Compound; Symmetry; Case; Functional; Remark; Result
VCa2N3; #15; +2.25% isotropic strain within the (001) plane; PET-OMAD-S (machine-learned potential); -; "strain energy 7.783 meV/atom; average in-plane stress (tensile positive) 3.863 GPa"
HfLi8O6; #148; +0.8% isotropic strain within the (0001) plane; MACE-MPA-0 (machine-learned potential); -; "strain energy 0.749 meV/atom; average in-plane stress (tensile positive) 1.629 GPa"
YCo5; P6/mmm; -2.25% uniaxial strain along [0001], other dimensions held; SevenNet-0 (machine-learned potential); -; "strain energy 5.744 meV/atom; uniaxial stress (tension positive) -6.052 GPa"
B20 RuGe; #198; biaxially strained by +3% in the (001) plane, cell otherwise fixed; PET-OMat-S (machine-learned potential); -; "strain energy 27.64 meV/atom; average in-plane stress (tensile positive) 9.331 GPa"
NiCo2Si6; #164; biaxially strained by -1.5% in the (0001) plane, cell otherwise fixed; GFN1-xTB (tight binding); -; "strain energy 6.607 meV/atom; average in-plane stress (tensile positive) -5.326 GPa"
ordered SnS0.75Se0.25; #44; -2% uniaxial strain parallel to [100]; rev-vdW-DF2; -; "strain energy 2.151 meV/atom; uniaxial stress (tension positive) -1.334 GPa"
ordered Ga1.5Al0.5O3; #8; +3.6% uniaxial strain parallel to [100]; GFN1-xTB (tight binding); -; "strain energy 4.748 meV/atom; uniaxial stress (tension positive) 3.725 GPa"
Sr2TiSnO6; P4mm; +0.75% biaxial strain in the (001) plane; rigid-ion Morse (force field); doubtful; "strain energy 1.307 meV/atom; average in-plane stress (tensile positive) 2.152 GPa"
ordered W0.75Mo0.25O3; #107; +1.5% isotropic strain within the (100) plane; PET-OMat-S (machine-learned potential); -; "strain energy 8.666 meV/atom; average in-plane stress (tensile positive) 6.147 GPa"
molybdenum disulfide; -; freestanding sheet, uniaxial strain of +3% parallel to the shortest primitive vector, no Poisson relaxation; revPBE; -; "strain energy 9.600 meV/atom; uniaxial stress (tension positive) 3.427 N/m"
ordered Zn0.5Cd0.5Te; #115; +3.6% isotropic strain within the (001) plane; r²SCAN; -; "strain energy 12.20 meV/atom; average in-plane stress (tensile positive) 1.693 GPa"
cubic strontium titanate; -; +2% uniaxial strain parallel to [110]; rigid-ion Morse (force field); -; "strain energy 3.663 meV/atom; uniaxial stress (tension positive) 4.803 GPa"
ordered MgSn0.5Ge0.5O3; #8; +0.8% isotropic strain within the (100) plane; GGA-PBEsol; -; "strain energy 0.802 meV/atom; average in-plane stress (tensile positive) 1.551 GPa"
Co7Mn; #123; +4.5% uniaxial strain parallel to [100]; MEAM (force field); -; "strain energy 10.95 meV/atom; uniaxial stress (tension positive) 7.115 GPa"
NiCo3Si8; #65; -0.8% isotropic strain within the (001) plane; GFN1-xTB (tight binding); -; "strain energy 1.060 meV/atom; average in-plane stress (tensile positive) -1.774 GPa"
rutile (titanium dioxide); -; biaxially strained by -3% in the (001) plane, cell otherwise fixed; Buckingham (force field); -; "strain energy 34.60 meV/atom; average in-plane stress (tensile positive) -19.75 GPa"